First-principles data

mBEEF predicts that PtSe₈Sn₂Ta in P3m1 has a density of states within about 0.4 eV of the Fermi level of 0.188 states/eV per atom.
r²SCAN predicts that CdCs₂GeS₄ in I4̄ has a volume of 31 Å³ per atom.
PET-MAD-S 1.6 (machine-learned potential) gives AlCaZn₃ in I4mm (remark: without LO-TO splitting) a highest zone-center phonon frequency of 292 cm⁻¹.
r²SCAN predicts that Cr₂GaS₈Ti₂ in Imm2 has a lattice constant a of 7.022 Å, a lattice constant b of 7.088 Å and a lattice constant c of 9.857 Å.
HSE gives the S₂Zr(001) surface in Fd3̄m (7.7 Å thin film) a theoretical smallest direct gap of 1.440 eV.
HSE predicts that a silver substitutional on gold (next to 2 Si) in Au₃Ba₂Si in Pmm2 (1 of 12 replaced) has a density of states within about 0.4 eV of the Fermi level of 0.453 states/eV per atom.
OFR2 gives the CdMgO₂(010) surface in Pmmn (9.0 Å thin film) an ionization potential of 4.9 eV.
HSE gives CoHf₄P in P4/mcc (remark: doubtful: it includes the strain energy of another functional's geometry) a formation energy of -0.5 eV per atom.
r2SCAN+SOC gives the C₂N₂TaTi₃(112̄0) surface in R3̄m (7.6 Å thin film) a theoretical band gap of 0.0 eV.
GGA-PBEsol predicts that Cs₂I₆Th in Fm3̄m (remark: without LO-TO splitting) has a highest zone-center phonon frequency of 151 cm⁻¹.
r²SCAN predicts that a neutral platinum-on-rhodium antisite in Pt₃Rh₂ in I4/mmm (supercell of 45 atoms) has a mean outward shift of the defect site's first shell of neighbours of 0.018 Å and a largest shift of a host atom of 0.019 Å.
r²SCAN gives the Ge₂Nb₃SiTi₃(101̄0) surface in P6̄2m (17.7 Å thin film) a mean distance to the nearest neighbour of 2.588 Å, a distance between the film's outermost nuclei of 16.19 Å and a shortest distance between two atoms of 2.488 Å.
SCAN+rVV10 gives a neutral Ga vacancy in Na2Ga2SSe3 in C2 (48-atom cell) a theoretical widest gap near the Fermi level of 1.583 eV and a theoretical gap between filled and empty levels of 0.334 eV.
GGA-PBEsol gives the (010) surface of PdNi2P in Cmcm (8.3 Å film) a density of states within about 0.2 eV of the Fermi level of 0.634 states/eV per atom.
GGA-PBEsol gives CuRuZn₂ in R3̄m a mean Fermi velocity of 4.773 10⁵ m/s, a shear modulus (Hill average) of 61.23 GPa, a Young's modulus (Hill average) of 163.9 GPa, an elastic constant C11 of 272.1 GPa, an elastic constant C12 of 126.2 GPa and an elastic constant C13 of 105.7 GPa.
HSE predicts that the InO₄Ru(010) surface in P2/c (11.4 Å thin film) (remark: not the ground state) has an electron affinity of 4.9 eV.